Simulation summary

We ran LDA on scandium indium aluminum nitride (Sc$_3$In$_2$Al$_3$N$_8$) (Cm, No. 8) and found that its hole mass (harmonic mean over directions) is 0.515 m_e. We ran PBEsol on indium aluminum phosphide (In$_3$AlP$_4$) (Pm, No. 6) and found that its hole mass (harmonic mean over directions) is 0.226 m_e. When yttrium scandium aluminum oxide (Y$_2$ScAlO$_6$) (P4/mmm, No. 123) (keeping the La$_2$ScAlO$_6$ lattice) is calculated with r2SCAN (remark: doubtful), the hole mass (harmonic mean over directions) is 1.090 m_e. We ran PBE on lanthanum lutetium tantalum oxide (LaLuTa$_2$O$_8$) (C2, No. 5) (-3.6% (100) biaxial strain, out-of-plane dimension fixed) and found that its hole mass (harmonic mean over directions) is 2.254 m_e. When sodium lanthanum tin oxide (NaLaSn$_2$O$_6$) (I$\bar{4}$2m, No. 121) is calculated with mBJ (remark: doubtful), the hole mass (harmonic mean over directions) is 2.323 m_e. When LaOBiS$_2$ (P4/nmm, No. 129) (uniaxially strained by +1.5% along [110]) is calculated with r2SCAN+rVV10, the hole mass (harmonic mean over directions) is 0.266 m_e, the energy relative to the unstrained cell is 2.306 meV/atom and the uniaxial stress, positive in tension is 2.141 GPa. We ran PBE on RbInSiO$_4$ (P6$_3$, No. 173) (remark: doubtful) and found that its hole mass (harmonic mean over directions) is 4.393 m_e. We ran LDA on ScAlO3 (Imma) and found that its hole mass (harmonic mean over directions) is 1.264 m_e. When barium lead tin oxide (Ba$_2$PbSnO$_6$) (I4/m, No. 87) (at 6 GPa) is calculated with AM05, the hole mass (harmonic mean over directions) is 1.354 m_e. We ran optB88-vdW on Cd4S3Se (P3m1) (-1.5% biaxial strain in the (0001) plane, other dimensions held) and found that its hole mass (harmonic mean over directions) is 0.294 m_e. When strontium hafnium nitride (SrHfN$_2$) (P4/nmm, No. 129) (at 20 GPa) is calculated with revTPSS, the hole mass (harmonic mean over directions) is 0.449 m_e. We ran PBE+D3(BJ) on Cd$_7$S$_3$Se$_2$Te$_2$ (Imm2, No. 44) (under biaxial strain of -1% in the (010) plane) and found that its hole mass (harmonic mean over directions) is 0.180 m_e.